DFT results

LAK on r2SCAN geometries run on amorphous phase of In-Ga-Zn-O with 2:1:1 cation stoichiometry, O vacancy (charge +1; the missing O was bonded to 2 In and 1 Ga; nearest metals In at 1.9 Å, Ga at 2.2 Å, In at 2.2 Å, Zn at 3.8 Å and In at 3.9 Å) (remark: not checked against measurements; a learned potential made the glass; this form is never the stable one in HSE06) finished: standard deviation of the whole ESR pattern from In, Ga and H hyperfine splittings = 363.5 mT, standard deviation of the whole ESR pattern from In, Ga and H hyperfine splittings (without the nucleus that adds most) = 5.3 mT, participation ratio of the spin (as a share of a cell of about 170 atoms) = 0.039
LAK on r2SCAN geometries run on a-InGaZnO4 (cooling rate 3 K/ps), O vacancy (charge +1; the missing O was bonded to 2 Ga and 1 Zn; nearest metals Ga at 1.8 Å, Zn at 2.0 Å, Ga at 2.6 Å, Ga at 3.0 Å and Zn at 3.5 Å) (remark: not checked against measurements; a learned potential made the glass; this form is never the stable one in HSE06) finished: standard deviation of the whole ESR pattern from In, Ga and H hyperfine splittings = 111.0 mT, standard deviation of the whole ESR pattern from In, Ga and H hyperfine splittings (without the nucleus that adds most) = 5.0 mT, participation ratio of the spin (as a share of a cell of about 170 atoms) = 0.031
LAK on r2SCAN geometries run on a-GaZnO (Ga:Zn = 1:1), O vacancy (charge +1; the missing O was bonded to 2 Ga and 2 Zn; nearest metals Ga at 1.7 Å, Zn at 2.0 Å, Ga at 2.5 Å, Zn at 2.7 Å and Zn at 2.9 Å) (remark: not checked against measurements; a learned potential made the glass; this form is never the stable one in HSE06) finished: standard deviation of the whole ESR pattern from In, Ga and H hyperfine splittings = 77.0 mT, standard deviation of the whole ESR pattern from In, Ga and H hyperfine splittings (without the nucleus that adds most) = 4.7 mT, participation ratio of the spin (as a share of a cell of about 160 atoms) = 0.043
r2SCAN meta-GGA run on amorphous form of Ga2O3, O vacancy (charge +1; the missing O was bonded to 3 Ga; nearest metals Ga at 1.7 Å, Ga at 1.8 Å, Ga at 2.1 Å, Ga at 3.1 Å and Ga at 3.1 Å) (remark: not checked against measurements; a learned potential made the glass; this form is never the stable one in HSE06) finished: standard deviation of the whole ESR pattern from In, Ga and H hyperfine splittings = 98.0 mT, standard deviation of the whole ESR pattern from In, Ga and H hyperfine splittings (without the nucleus that adds most) = 14.6 mT, participation ratio of the spin (as a share of a cell of about 180 atoms) = 0.035
LAK on r2SCAN geometries run on a-GaZnO (Ga:Zn = 5:1), O vacancy holding one H (charge 0; as H on metal; the missing O was bonded to 3 Ga; nearest metals Ga at 1.7 Å, Ga at 2.2 Å, Ga at 2.3 Å, Zn at 3.2 Å and Ga at 3.5 Å) (remark: not checked against measurements; a learned potential made the glass; this form is never the stable one in HSE06) finished: standard deviation of the whole ESR pattern from In, Ga and H hyperfine splittings = 117.1 mT, standard deviation of the whole ESR pattern from In, Ga and H hyperfine splittings (without the nucleus that adds most) = 34.3 mT, participation ratio of the spin (as a share of a cell of about 170 atoms) = 0.037
r2SCAN meta-GGA run on a-InZnO (In:Zn = 1:3), O vacancy (charge +1; the missing O was bonded to 1 In and 3 Zn; nearest metals In at 1.9 Å, Zn at 2.0 Å, Zn at 2.1 Å, Zn at 2.3 Å and Zn at 3.4 Å) (remark: not checked against measurements; a learned potential made the glass; it may ionize in a larger cell; this form is never the stable one in HSE06) finished: standard deviation of the whole ESR pattern from In, Ga and H hyperfine splittings = 317.1 mT, standard deviation of the whole ESR pattern from In, Ga and H hyperfine splittings (without the nucleus that adds most) = 18.1 mT, participation ratio of the spin (as a share of a cell of about 150 atoms) = 0.068
HSE06 on r2SCAN geometries run on amorphous phase of In-Ga-Zn-O with 1:3:2 cation stoichiometry, interstitial H (charge 0; as H on metal; nearest metals Zn at 1.6 Å, Ga at 2.5 Å, Zn at 2.8 Å, Ga at 3.0 Å and In at 3.2 Å) (remark: not checked against measurements; a learned potential made the glass; the structure isn't a minimum in HSE06; this form is never the stable one in HSE06) finished: standard deviation of the whole ESR pattern from In, Ga and H hyperfine splittings = 16.7 mT, standard deviation of the whole ESR pattern from In, Ga and H hyperfine splittings (without the nucleus that adds most) = 3.2 mT, participation ratio of the spin (as a share of a cell of about 170 atoms) = 0.034
LAK on r2SCAN geometries run on amorphous Ga-Zn oxide (Ga:Zn = 1:2), O vacancy (charge +1; the missing O was bonded to 4 Zn; nearest metals Zn at 1.8 Å, Zn at 2.2 Å, Zn at 2.2 Å, Zn at 2.5 Å and Zn at 3.3 Å) (remark: not checked against measurements; a learned potential made the glass; it may ionize in a larger cell; this form is never the stable one in HSE06) finished: standard deviation of the whole ESR pattern from In, Ga and H hyperfine splittings = 4.5 mT, standard deviation of the whole ESR pattern from In, Ga and H hyperfine splittings (without the nucleus that adds most) = 2.6 mT, participation ratio of the spin (as a share of a cell of about 160 atoms) = 0.097
HSE06 on r2SCAN geometries run on amorphous phase of In-Ga-Zn-O with 1:1:2 cation stoichiometry, O vacancy holding one H (charge 0; as H on metal; the missing O was bonded to 3 In and 1 Zn; nearest metals Zn at 1.9 Å, In at 2.2 Å, In at 2.8 Å, In at 3.4 Å and Zn at 3.8 Å) (remark: not checked against measurements; a learned potential made the glass; this form is never the stable one in HSE06) finished: standard deviation of the whole ESR pattern from In, Ga and H hyperfine splittings = 414.7 mT, standard deviation of the whole ESR pattern from In, Ga and H hyperfine splittings (without the nucleus that adds most) = 29.6 mT, participation ratio of the spin (as a share of a cell of about 160 atoms) = 0.038
r2SCAN meta-GGA run on amorphous phase of In-Ga-Zn-O with 3:2:1 cation stoichiometry, O vacancy (charge +1; the missing O was bonded to 3 In and 1 Ga; nearest metals Ga at 1.5 Å, In at 1.9 Å, In at 2.3 Å, In at 2.9 Å and Ga at 3.7 Å) (remark: not checked against measurements; a learned potential made the glass; this form is never the stable one in HSE06) finished: standard deviation of the whole ESR pattern from In, Ga and H hyperfine splittings = 89.5 mT, standard deviation of the whole ESR pattern from In, Ga and H hyperfine splittings (without the nucleus that adds most) = 37.9 mT, participation ratio of the spin (as a share of a cell of about 170 atoms) = 0.058
HSE06 on r2SCAN geometries run on a-GaZnO (Ga:Zn = 2:1), O vacancy (charge +1; the missing O was bonded to 2 Ga and 2 Zn; nearest metals Ga at 1.8 Å, Ga at 2.0 Å, Zn at 2.5 Å, Zn at 2.5 Å and Zn at 2.8 Å) (remark: not checked against measurements; a learned potential made the glass; this form is never the stable one in HSE06) finished: standard deviation of the whole ESR pattern from In, Ga and H hyperfine splittings = 55.4 mT, standard deviation of the whole ESR pattern from In, Ga and H hyperfine splittings (without the nucleus that adds most) = 31.5 mT, participation ratio of the spin (as a share of a cell of about 170 atoms) = 0.051
HSE06 on r2SCAN geometries run on amorphous phase of In-Ga-Zn-O with 10:1:1 cation stoichiometry, O vacancy (charge +1; the missing O was bonded to 2 In and 1 Ga; nearest metals Ga at 2.0 Å, In at 2.3 Å, In at 2.7 Å, Zn at 3.6 Å and Ga at 3.8 Å) (remark: not checked against measurements; a learned potential made the glass; this form is never the stable one in HSE06) finished: standard deviation of the whole ESR pattern from In, Ga and H hyperfine splittings = 87.9 mT, standard deviation of the whole ESR pattern from In, Ga and H hyperfine splittings (without the nucleus that adds most) = 51.7 mT, participation ratio of the spin (as a share of a cell of about 180 atoms) = 0.033
r2SCAN meta-GGA run on amorphous phase of In-Ga-Zn-O with 1:4:1 cation stoichiometry, O vacancy (charge +1; the missing O was bonded to 3 Ga; nearest metals Ga at 1.7 Å, Ga at 1.9 Å, Ga at 2.6 Å, Zn at 3.4 Å and Ga at 3.4 Å) (remark: not checked against measurements; a learned potential made the glass; this form is never the stable one in HSE06) finished: standard deviation of the whole ESR pattern from In, Ga and H hyperfine splittings = 59.4 mT, standard deviation of the whole ESR pattern from In, Ga and H hyperfine splittings (without the nucleus that adds most) = 23.2 mT, participation ratio of the spin (as a share of a cell of about 170 atoms) = 0.041
HSE06 on r2SCAN geometries run on a-InGaO (In:Ga = 1:5), O vacancy holding one H (charge 0; as H on metal; the missing O was bonded to 1 In and 2 Ga; nearest metals In at 1.9 Å, Ga at 2.0 Å, Ga at 2.3 Å, Ga at 3.2 Å and Ga at 3.6 Å) (remark: not checked against measurements; a learned potential made the glass; this form is never the stable one in HSE06) finished: standard deviation of the whole ESR pattern from In, Ga and H hyperfine splittings = 274.3 mT, standard deviation of the whole ESR pattern from In, Ga and H hyperfine splittings (without the nucleus that adds most) = 48.9 mT, participation ratio of the spin (as a share of a cell of about 180 atoms) = 0.044
r2SCAN meta-GGA run on amorphous phase of In-Ga-Zn-O with 4:1:1 cation stoichiometry, O vacancy (charge +1; the missing O was bonded to 1 In, 1 Ga and 2 Zn; nearest metals Ga at 1.7 Å, Zn at 2.3 Å, In at 2.4 Å, Zn at 2.5 Å and Zn at 3.3 Å) (remark: not checked against measurements; a learned potential made the glass; it may ionize in a larger cell; this form is never the stable one in HSE06) finished: standard deviation of the whole ESR pattern from In, Ga and H hyperfine splittings = 70.6 mT, standard deviation of the whole ESR pattern from In, Ga and H hyperfine splittings (without the nucleus that adds most) = 47.6 mT, participation ratio of the spin (as a share of a cell of about 170 atoms) = 0.054
HSE06 on r2SCAN geometries run on a-InZnO (In:Zn = 1:2), O vacancy (charge +1; the missing O was bonded to 4 Zn; nearest metals Zn at 1.9 Å, Zn at 1.9 Å, Zn at 2.0 Å, Zn at 2.4 Å and Zn at 3.4 Å) (remark: not checked against measurements; a learned potential made the glass; it may ionize in a larger cell; this form is never the stable one in HSE06) finished: standard deviation of the whole ESR pattern from In, Ga and H hyperfine splittings = 15.3 mT, standard deviation of the whole ESR pattern from In, Ga and H hyperfine splittings (without the nucleus that adds most) = 13.5 mT, participation ratio of the spin (as a share of a cell of about 160 atoms) = 0.091